DFT results

r2SCAN+rVV10 run on initially bare W(100), after adsorbing 2.5 F per nm², 0.80 nm² cell (remark: from a provisional projection; r2SCAN+rVV10's magnetism here may be an artefact) finished: mean F-W ICOHP (added F bonded to 1 W) = -6.01 eV, mean F-W bond order ICOBI (added F bonded to 1 W) = 0.67